Relaxed structures from a DFT study of Co on C's site at the 90° Shockley partial in C (Fd-3m)

They can include metastable forms and reference structures, such as a clean host or a free molecule. Learned potentials proposed many of the starting structures, and made any amorphous part.

The defect in the dipole's cell (C575Co, net moment 1 μB), relaxed in r2SCAN:
576
Lattice="12.3639 -12.4029 0.0097 13.8274 12.4029 -0.0127 0 0 10.0687" pbc="T T T"
C 12.929 -10.569 0.018
C 14.339 -10.036 0.018
C 9.923 -8.522 0.017
C 14.279 -8.492 0.013
C 11.369 -7.99 0.015
C 15.702 -7.96 0.009
C 6.923 -6.461 0.012
C 11.343 -6.439 0.011
C 15.689 -6.434 0.008
C 8.397 -5.926 0.004
C 12.8 -5.924 0.01
C 12.819 -4.379 0.008
C 17.147 -4.409 0.007
C 14.285 -3.873 0.006
C 18.594 -3.925 0.019
C 5.401 -3.846 0.004
C 9.897 -3.842 0.006
C 18.632 -2.396 0.029
C 22.831 -2.426 0.005
C 9.958 -2.288 0.008
C 14.352 -2.331 0.004
C 2.36 -1.814 0.017
C 11.474 -1.79 0.006
C 2.197 -0.247 0.034
C 11.624 -0.245 0.016
C 0.71 0.264 0.018
C 4.98 0.318 0.046
C 13.107 0.258 0.003
C 13.24 1.805 0.007
C 22.432 1.762 0.03
C 4.833 1.893 0.007
C 8.994 1.93 0.017
C 19.288 2.229 0.034
C 14.723 2.31 0.003
C 23.842 2.329 0.02
C 10.426 2.377 0.006
C 19.279 3.817 0.01
C 10.483 3.902 0.004
C 14.809 3.858 0
C 11.93 4.395 0.002
C 16.298 4.363 -0.003
C 20.765 4.352 0.006
C 7.638 5.948 -0.002
C 11.954 5.926 0.002
C 16.316 5.922 0
C 9.079 6.437 0.012
C 13.399 6.44 0
C 17.786 6.452 0.005
C 9.077 7.945 0.026
C 13.383 7.981 -0.001
C 17.765 8.014 0
C 10.504 8.46 0
C 14.821 8.505 -0.002
C 14.758 10.052 -0.001
C 11.86 10.539 -0.006
C 20.079 -1.943 0.125
C 8.773 0.447 0.173
C 20.419 -0.475 0.43
C 7.271 0.459 0.842
C 21.909 -0.453 1.102
C 6.944 1.945 1.139
C 7.662 -3.813 1.234
C 7.673 -2.232 1.203
C 9.261 -1.74 1.249
C 18.098 -0.321 1.227
C 15.291 0.239 1.236
C 15.441 1.782 1.248
C 16.977 2.275 1.243
C 8.324 2.476 1.248
C 5.481 4.46 1.231
C 10.77 -10.587 1.279
C 12.188 -10.051 1.279
C 12.114 -8.504 1.273
C 16.426 -8.469 1.262
C 9.155 -8.025 1.272
C 13.548 -7.98 1.271
C 9.132 -6.449 1.266
C 13.527 -6.439 1.268
C 17.842 -6.438 1.255
C 19.284 -5.955 1.266
C 6.181 -5.938 1.269
C 10.605 -5.925 1.269
C 14.972 -5.924 1.266
C 19.291 -4.456 1.278
C 10.619 -4.365 1.267
C 14.992 -4.39 1.265
C 6.17 -4.347 1.259
C 20.723 -3.972 1.317
C 12.103 -3.86 1.267
C 16.444 -3.893 1.264
C 16.504 -2.356 1.26
C 3.129 -2.32 1.276
C 12.169 -2.314 1.267
C 22.123 -1.95 1.267
C 17.955 -1.88 1.268
C 4.589 -1.76 1.283
C 13.659 -1.809 1.261
C 13.793 -0.265 1.254
C 4.436 -0.198 1.344
C 9.513 -0.19 1.311
C 24.749 0.243 1.254
C 2.893 0.293 1.305
C 10.969 0.282 1.282
C 19.908 1.693 1.344
C 11.095 1.832 1.268
C 2.715 1.856 1.27
C 21.561 2.222 1.279
C 12.557 2.328 1.264
C 4.102 2.404 1.26
C 17.032 3.833 1.251
C 21.503 3.819 1.264
C 12.632 3.871 1.261
C 8.345 3.961 1.258
C 18.532 4.338 1.268
C 9.783 4.426 1.262
C 14.099 4.379 1.258
C 9.799 5.937 1.268
C 14.123 5.924 1.259
C 18.533 5.925 1.262
C 11.236 6.44 1.263
C 15.584 6.441 1.257
C 11.225 7.964 1.263
C 15.565 7.995 1.258
C 12.65 8.491 1.259
C 17.019 8.53 1.259
C 12.593 10.031 1.255
C 14.004 10.566 1.257
C 13.859 12.136 1.258
C 20.723 -2.48 1.357
C 19.555 0.153 1.469
C 7.368 -0.158 2.316
C 22.499 0.196 2.45
C 6.205 2.471 2.435
C 12.934 -10.568 2.535
C 14.342 -10.034 2.536
C 9.913 -8.527 2.529
C 14.28 -8.493 2.53
C 11.365 -7.994 2.529
C 15.702 -7.967 2.525
C 6.92 -6.464 2.527
C 11.341 -6.441 2.527
C 15.688 -6.441 2.524
C 8.393 -5.924 2.521
C 12.8 -5.925 2.526
C 17.124 -5.937 2.518
C 12.819 -4.38 2.524
C 17.137 -4.427 2.523
C 8.396 -4.339 2.511
C 18.576 -3.962 2.528
C 14.285 -3.873 2.522
C 5.433 -3.818 2.523
C 9.891 -3.836 2.525
C 18.595 -2.477 2.538
C 22.829 -2.408 2.532
C 9.942 -2.278 2.53
C 14.352 -2.332 2.519
C 5.39 -2.219 2.515
C 2.352 -1.816 2.53
C 11.469 -1.786 2.53
C 15.817 -1.834 2.514
C 7.019 -1.698 2.45
C 15.943 -0.285 2.498
C 24.042 -0.295 2.487
C 2.191 -0.246 2.54
C 11.618 -0.244 2.544
C 17.403 0.187 2.469
C 0.715 0.264 2.525
C 13.115 0.26 2.527
C 17.655 1.737 2.527
C 13.25 1.805 2.519
C 22.351 1.762 2.508
C 4.809 1.943 2.526
C 8.962 1.879 2.516
C 14.743 2.31 2.512
C 23.81 2.32 2.515
C 10.41 2.354 2.523
C 19.265 3.814 2.546
C 10.474 3.892 2.521
C 14.816 3.858 2.514
C 6.202 3.967 2.473
C 20.76 4.348 2.524
C 11.926 4.389 2.519
C 16.304 4.363 2.513
C 7.631 4.455 2.509
C 11.951 5.923 2.519
C 16.321 5.924 2.514
C 7.638 5.955 2.521
C 9.081 6.437 2.532
C 13.398 6.438 2.517
C 17.796 6.45 2.517
C 9.079 7.941 2.548
C 13.381 7.98 2.516
C 17.778 8.027 2.514
C 10.501 8.466 2.527
C 14.819 8.504 2.515
C 14.754 10.05 2.514
C 11.853 10.545 2.511
C 8.819 0.318 2.552
C 19.254 2.233 2.576
C 19.977 -1.948 2.65
C 5.029 0.446 2.698
C 19.649 -0.461 2.944
C 6.519 0.454 3.376
C 18.142 -0.449 3.61
C 21.948 -0.319 3.744
C 6.848 1.934 3.671
C 10.751 -10.589 3.785
C 12.179 -10.054 3.789
C 12.11 -8.506 3.789
C 16.424 -8.463 3.789
C 9.163 -8.009 3.787
C 13.545 -7.983 3.788
C 9.138 -6.443 3.782
C 13.525 -6.441 3.785
C 17.844 -6.437 3.775
C 6.179 -5.939 3.784
C 10.607 -5.922 3.784
C 14.969 -5.928 3.783
C 19.285 -5.948 3.788
C 10.621 -4.365 3.782
C 14.989 -4.397 3.782
C 19.292 -4.445 3.798
C 6.169 -4.35 3.778
C 20.726 -3.957 3.822
C 12.104 -3.86 3.782
C 16.436 -3.904 3.78
C 7.657 -3.814 3.769
C 16.488 -2.379 3.778
C 3.119 -2.329 3.781
C 12.173 -2.315 3.782
C 7.665 -2.229 3.751
C 17.922 -1.931 3.767
C 22.093 -1.894 3.783
C 4.557 -1.762 3.779
C 13.662 -1.809 3.778
C 9.223 -1.741 3.808
C 13.797 -0.264 3.778
C 4.287 -0.191 3.841
C 15.284 0.24 3.763
C 24.738 0.245 3.757
C 2.843 0.287 3.808
C 10.919 0.288 3.815
C 20.133 1.728 3.833
C 11.085 1.832 3.784
C 15.432 1.786 3.771
C 2.711 1.859 3.788
C 12.554 2.326 3.775
C 16.957 2.285 3.769
C 21.593 2.294 3.788
C 4.102 2.42 3.787
C 8.288 2.395 3.758
C 17.024 3.84 3.775
C 21.529 3.85 3.78
C 8.327 3.924 3.767
C 12.631 3.871 3.775
C 9.773 4.408 3.778
C 14.099 4.378 3.773
C 18.524 4.351 3.787
C 5.484 4.456 3.752
C 9.793 5.927 3.785
C 14.123 5.923 3.774
C 18.53 5.929 3.778
C 11.234 6.433 3.779
C 15.583 6.439 3.773
C 11.224 7.958 3.779
C 15.563 7.992 3.772
C 12.649 8.491 3.775
C 17.015 8.525 3.771
C 12.593 10.034 3.771
C 14.006 10.567 3.772
C 13.861 12.137 3.763
C 20.717 -2.451 3.856
C 9.367 -0.194 3.856
C 20.497 0.178 3.986
C 6.427 -0.177 4.83
C 9.916 -8.522 5.047
C 14.279 -8.492 5.047
C 11.366 -7.991 5.047
C 15.702 -7.96 5.044
C 6.921 -6.46 5.045
C 11.341 -6.439 5.044
C 15.689 -6.434 5.042
C 8.396 -5.925 5.038
C 12.8 -5.925 5.043
C 17.13 -5.928 5.036
C 12.819 -4.38 5.042
C 17.147 -4.409 5.041
C 8.401 -4.348 5.027
C 14.284 -3.873 5.04
C 5.401 -3.847 5.037
C 9.896 -3.842 5.039
C 22.826 -2.42 5.037
C 5.342 -2.291 5.028
C 9.958 -2.288 5.041
C 14.351 -2.331 5.037
C 11.474 -1.791 5.039
C 15.823 -1.836 5.029
C 6.796 -1.723 4.962
C 15.985 -0.294 4.997
C 24.089 -0.289 5.017
C 11.623 -0.245 5.048
C 17.543 0.191 4.958
C 22.643 0.191 4.984
C 13.106 0.258 5.032
C 17.682 1.734 5.003
C 13.237 1.805 5.029
C 22.391 1.765 5.036
C 4.834 1.893 5.042
C 19.268 2.235 5.04
C 14.716 2.311 5.02
C 23.821 2.33 5.036
C 10.426 2.377 5.039
C 6.207 2.451 4.968
C 19.269 3.822 5.042
C 10.483 3.902 5.038
C 14.807 3.858 5.03
C 6.197 3.957 5.001
C 7.63 4.446 5.024
C 11.929 4.395 5.035
C 16.296 4.364 5.032
C 20.759 4.354 5.038
C 7.637 5.949 5.033
C 11.953 5.926 5.036
C 16.315 5.922 5.032
C 9.079 6.438 5.047
C 13.399 6.44 5.033
C 17.786 6.45 5.032
C 13.383 7.982 5.033
C 17.766 8.013 5.029
C 10.502 8.463 5.034
C 14.821 8.505 5.032
C 14.757 10.052 5.033
C 11.856 10.542 5.027
C 12.927 -10.569 5.052
C 14.338 -10.036 5.053
C 18.593 -3.924 5.054
C 18.63 -2.395 5.062
C 2.36 -1.814 5.05
C 2.196 -0.246 5.068
C 0.708 0.264 5.052
C 4.98 0.318 5.081
C 8.994 1.93 5.051
C 9.075 7.948 5.061
C 20.073 -1.933 5.153
C 8.773 0.447 5.207
C 20.402 -0.452 5.449
C 7.271 0.459 5.877
C 21.898 -0.445 6.129
C 7.673 -2.232 6.237
C 20 1.697 6.248
C 6.945 1.945 6.173
C 10.758 -10.588 6.305
C 12.18 -10.052 6.308
C 12.11 -8.505 6.306
C 16.426 -8.469 6.296
C 9.152 -8.024 6.305
C 13.546 -7.981 6.305
C 9.132 -6.447 6.3
C 13.526 -6.44 6.302
C 17.842 -6.437 6.289
C 19.284 -5.954 6.301
C 6.181 -5.934 6.302
C 10.604 -5.925 6.302
C 14.971 -5.925 6.3
C 19.291 -4.454 6.313
C 10.618 -4.365 6.301
C 14.991 -4.392 6.299
C 6.17 -4.345 6.293
C 12.101 -3.861 6.301
C 16.443 -3.894 6.298
C 7.663 -3.812 6.268
C 16.499 -2.359 6.294
C 3.129 -2.32 6.309
C 12.167 -2.315 6.3
C 17.952 -1.88 6.303
C 22.117 -1.942 6.299
C 4.589 -1.761 6.317
C 13.655 -1.812 6.294
C 9.262 -1.74 6.283
C 13.785 -0.268 6.284
C 18.083 -0.322 6.266
C 9.513 -0.19 6.345
C 15.273 0.233 6.265
C 24.742 0.244 6.285
C 2.892 0.293 6.339
C 10.969 0.282 6.315
C 11.095 1.831 6.301
C 15.402 1.782 6.262
C 2.715 1.856 6.304
C 21.559 2.219 6.289
C 12.556 2.328 6.295
C 16.91 2.266 6.263
C 4.101 2.404 6.294
C 8.324 2.476 6.282
C 17.017 3.832 6.289
C 21.5 3.825 6.294
C 12.631 3.871 6.294
C 8.345 3.961 6.292
C 9.783 4.426 6.296
C 14.097 4.379 6.291
C 18.525 4.352 6.3
C 5.482 4.46 6.266
C 9.799 5.937 6.302
C 14.123 5.925 6.292
C 18.527 5.937 6.289
C 11.236 6.44 6.296
C 15.583 6.442 6.291
C 11.224 7.966 6.296
C 15.565 7.995 6.291
C 12.649 8.492 6.292
C 17.019 8.529 6.291
C 12.591 10.032 6.288
C 14.003 10.566 6.29
C 13.856 12.137 6.291
C 20.721 -3.965 6.351
C 20.718 -2.468 6.39
C 4.436 -0.199 6.378
C 19.539 0.166 6.51
C 7.369 -0.158 7.351
C 8.399 -4.335 7.546
C 5.39 -2.219 7.549
C 15.8 -1.847 7.548
C 7.02 -1.698 7.485
C 15.91 -0.314 7.53
C 24.041 -0.297 7.52
C 17.342 0.16 7.496
C 22.498 0.193 7.486
C 17.438 1.678 7.522
C 22.359 1.754 7.542
C 14.726 2.31 7.545
C 23.81 2.318 7.546
C 6.205 2.471 7.47
C 14.809 3.858 7.548
C 6.202 3.967 7.507
C 16.297 4.365 7.547
C 7.631 4.456 7.543
C 16.318 5.926 7.548
C 17.776 8.029 7.548
C 14.819 8.504 7.549
C 14.753 10.05 7.548
C 11.853 10.544 7.544
C 12.931 -10.568 7.567
C 14.34 -10.034 7.569
C 9.911 -8.529 7.563
C 14.279 -8.493 7.563
C 11.363 -7.996 7.563
C 15.702 -7.967 7.559
C 6.931 -6.449 7.563
C 11.34 -6.442 7.561
C 15.687 -6.441 7.558
C 8.398 -5.916 7.556
C 12.798 -5.927 7.56
C 17.124 -5.937 7.553
C 12.817 -4.383 7.559
C 17.137 -4.426 7.557
C 18.576 -3.959 7.563
C 14.28 -3.877 7.557
C 5.432 -3.817 7.557
C 9.892 -3.834 7.56
C 18.594 -2.472 7.574
C 22.828 -2.407 7.564
C 9.943 -2.277 7.564
C 14.344 -2.34 7.553
C 2.352 -1.816 7.563
C 11.468 -1.787 7.565
C 2.19 -0.246 7.573
C 11.617 -0.244 7.578
C 0.714 0.264 7.557
C 8.82 0.318 7.587
C 13.11 0.259 7.561
C 13.243 1.805 7.553
C 4.808 1.943 7.56
C 8.963 1.879 7.55
C 10.411 2.354 7.557
C 10.475 3.891 7.555
C 19.269 3.933 7.579
C 11.926 4.389 7.553
C 20.766 4.363 7.56
C 11.951 5.923 7.553
C 7.638 5.955 7.555
C 9.081 6.438 7.566
C 13.398 6.438 7.551
C 17.793 6.455 7.552
C 9.079 7.943 7.581
C 13.381 7.98 7.55
C 10.501 8.467 7.56
C 19.975 -1.939 7.69
C 5.029 0.446 7.732
Co 19.201 2.116 7.726
C 19.646 -0.443 8.004
C 6.519 0.454 8.41
C 18.127 -0.442 8.646
C 6.848 1.934 8.705
C 10.755 -10.592 8.822
C 12.179 -10.054 8.824
C 12.109 -8.507 8.823
C 16.424 -8.463 8.823
C 9.167 -8.008 8.824
C 13.545 -7.983 8.822
C 9.141 -6.441 8.817
C 13.525 -6.442 8.82
C 17.844 -6.437 8.809
C 6.181 -5.934 8.821
C 10.608 -5.921 8.819
C 14.969 -5.928 8.817
C 19.285 -5.947 8.822
C 10.621 -4.365 8.817
C 14.988 -4.398 8.817
C 19.292 -4.444 8.832
C 6.17 -4.347 8.814
C 12.104 -3.861 8.817
C 16.435 -3.904 8.815
C 7.659 -3.813 8.804
C 16.485 -2.381 8.813
C 3.119 -2.329 8.816
C 12.172 -2.316 8.818
C 7.666 -2.229 8.786
C 17.92 -1.929 8.803
C 22.101 -1.901 8.821
C 4.557 -1.762 8.813
C 13.658 -1.811 8.814
C 9.223 -1.74 8.843
C 13.79 -0.266 8.816
C 21.966 -0.337 8.79
C 15.27 0.234 8.801
C 24.74 0.243 8.792
C 2.842 0.287 8.842
C 11.087 1.832 8.821
C 15.402 1.784 8.819
C 2.71 1.859 8.821
C 12.555 2.326 8.814
C 16.907 2.277 8.799
C 4.101 2.42 8.821
C 8.289 2.395 8.793
C 17.013 3.84 8.804
C 21.539 3.848 8.824
C 8.328 3.924 8.801
C 12.631 3.87 8.812
C 9.773 4.408 8.813
C 14.097 4.378 8.809
C 18.521 4.371 8.825
C 5.484 4.456 8.786
C 9.793 5.927 8.818
C 14.123 5.923 8.809
C 18.524 5.945 8.822
C 11.235 6.433 8.812
C 15.583 6.439 8.808
C 11.225 7.958 8.812
C 15.563 7.992 8.807
C 12.65 8.49 8.808
C 17.015 8.525 8.807
C 12.594 10.033 8.805
C 14.007 10.566 8.806
C 13.862 12.136 8.797
C 20.727 -3.957 8.855
C 20.72 -2.452 8.892
C 4.287 -0.191 8.875
C 9.367 -0.194 8.891
C 10.92 0.288 8.851
C 21.658 2.285 8.866
C 20.326 1.652 9.039
C 20.543 0.148 9.072
C 6.427 -0.177 9.865
C 6.796 -1.723 9.997
C 15.985 -0.293 10.034
C 17.542 0.191 9.991
C 22.661 0.184 10.028
C 17.685 1.729 10.025
C 6.206 2.451 10.002
C 6.197 3.957 10.035
C 17.13 -5.928 10.071
C 8.401 -4.348 10.062
C 5.342 -2.291 10.063
C 15.823 -1.835 10.065
C 24.099 -0.293 10.056
C 7.63 4.445 10.058
